Relaxed structures from a DFT study of Na on Sn's site next to a vacancy of O in SnO (P4/nmm)

They can include metastable forms, forms that only their symmetry keeps from distorting, and reference structures, such as a clean host or a free molecule. Many lattices were held, and may come from another functional. Learned potentials proposed many of the starting structures, and made any amorphous part.

A supercell with the defect (1 Na, 59 O and 59 Sn atoms, charge +1), relaxed in r2SCAN:
119
Lattice="-3.8079 -7.6159 9.8774 7.6159 3.8079 9.8774 -7.6159 11.4238 0" pbc="T T T"
Sn -2.867 4.706 1.12
Sn -6.714 8.583 1.151
Sn -0.932 -0.917 3.818
Sn -4.771 2.819 3.809
Sn -0.981 2.876 3.81
Sn -0.99 6.643 3.794
Sn -4.785 6.667 3.778
Sn -4.771 10.505 3.81
O 0.966 2.888 4.917
O -4.787 4.729 4.898
O -2.916 6.662 4.948
O -4.778 8.601 4.918
O -2.858 10.477 4.932
O -0.931 -2.845 4.971
O -2.849 -0.954 4.961
O 0.966 -0.905 4.992
O -4.788 0.932 5.01
O -0.947 0.984 4.976
O 2.889 0.992 4.974
O -2.891 2.837 4.977
O -0.996 4.764 4.983
O -6.651 6.667 4.98
O -0.972 8.528 4.968
Sn -2.86 -2.854 6.056
Sn -2.857 0.952 6.147
Sn 0.958 0.996 6.119
Sn -6.668 4.748 6.093
Sn -2.905 4.755 6.109
Sn 0.949 4.765 6.097
Sn -6.646 8.586 6.125
Sn -2.883 8.563 6.093
Sn -2.814 12.383 6.074
Sn -0.936 14.138 8.573
Sn -4.814 -0.931 8.745
Sn -0.937 -0.944 8.708
Sn -4.753 2.788 8.717
Sn -1.003 2.811 8.699
Sn -8.596 2.933 8.722
Sn 2.857 2.9 8.724
Sn -0.966 6.635 8.725
Sn 2.879 6.596 8.742
Sn -4.766 6.661 8.713
Sn -0.925 10.372 8.72
Sn -4.718 10.496 8.72
Sn -8.551 6.676 8.759
O -0.907 12.353 9.736
O -0.897 -2.841 9.849
O -2.829 -0.963 9.814
O -8.741 1.105 9.848
O -6.655 2.824 9.822
O 0.909 2.837 9.803
O -10.712 3.157 9.85
O -4.739 4.717 9.826
O -1.01 4.727 9.846
O 2.849 8.507 9.789
O -4.755 8.59 9.844
O -2.805 -4.81 9.89
O -4.836 -2.691 9.936
O -6.828 -0.865 9.877
O 1.02 -0.881 9.868
O -4.786 0.9 9.949
O -0.952 0.932 9.885
O 2.977 1.074 9.88
O -2.876 2.793 9.903
O 4.995 3.06 9.854
O 4.713 6.535 9.938
O -6.631 6.641 9.93
O 0.946 6.585 9.884
O -2.879 6.663 9.881
O -0.932 8.52 9.916
O -2.816 10.473 9.892
O -8.503 4.72 10.009
O 2.803 4.651 10.033
O 0.961 10.439 9.956
Sn -2.928 -2.872 10.977
Sn 0.974 -2.834 11.019
Sn -2.856 0.892 11.047
Sn -6.728 0.971 11.027
Sn 0.952 0.982 11.012
Sn 4.831 0.991 11.002
Sn -2.879 4.726 11.019
Sn 0.852 4.71 11.05
Sn 0.987 8.497 11.041
Sn -2.866 8.551 11.038
Sn -2.694 -6.562 11.11
Sn -6.571 4.727 11.054
Sn 4.602 4.792 11.14
Sn 2.871 -0.906 13.548
Sn -0.965 -0.965 13.621
Sn -4.739 6.664 13.612
Sn -0.928 -4.744 13.681
Sn -4.753 2.812 13.661
Sn -0.989 2.831 13.657
Sn 2.852 2.892 13.685
Sn -0.975 6.671 13.651
Sn -0.914 10.497 13.662
O 0.979 -0.928 14.709
O 4.768 -0.902 14.72
O -4.739 8.615 14.673
O -0.905 -2.851 14.828
O -2.864 -0.988 14.79
O -0.952 0.913 14.814
O 2.852 0.984 14.76
O 0.921 2.845 14.818
O -4.738 4.74 14.769
O -1.005 4.755 14.783
O 0.921 6.645 14.797
O -6.611 6.686 14.818
O -2.877 6.697 14.829
O -0.969 8.594 14.821
O -2.866 2.811 14.851
Sn 1.016 -2.805 15.899
Sn 0.951 0.931 15.913
Sn -2.887 8.624 15.904
Sn -2.859 0.904 15.981
Sn -2.873 4.755 15.95
Sn 0.902 4.756 15.981
Na 2.841 -0.792 18.584
Sn -1.016 2.858 18.594
